DFT results

r2SCAN meta-GGA predicts that NiCu₄S₄ (I4/m) has a formation energy per atom of -0.28 eV atom⁻¹.